[HISS] an As dangling bond (backed by two Ga and one In) near the interface of Al2O3 on In0.5Ga0.5As(110), 1.1 Å into the In0.5Ga0.5As from interface 2, the lower (110) face of In0.5Ga0.5As against Al2O3, total charge -1, reaction: As-H + H in a bond of the channel → bare As + H2 (remark: one path at one site in one model; the bonds that change differ from those named; the reactants have a lower arrangement; the products have a lower arrangement; not checked against measurements): energy of the final state relative to the initial state = -1.01 eV